shorted capacitor of tetragonal (P4mm) PbTiO3 (001) between Ru(0001) electrodes, 11 cation planes thick, ending in TiO2, hcp Ru strained to fit the film, abrupt single-domain model; r2SCAN+rVV10 (remark: not checked against measurements; a band edge is near the Fermi level in r2SCAN+rVV10, so carriers may spill into the film); P$_{⊥}$(mid-film)/P$_{⊥}$(bulk) 97 %
ferroelectric o-phase (Pca21) HfO$_{2}$ (001) layer between two grounded Ti-terminated TiN (111) contacts, 8 cation planes thick, rock-salt TiN strained to fit the film, abrupt single-domain model, polarization counted from cubic fluorite, with 1/2 O removed for each outermost cation at its top interface, polarized toward the top interface; r2SCAN+rVV10 (remark: not checked against measurements); P$_{⊥}$(mid-film)/P$_{⊥}$(bulk) 88 %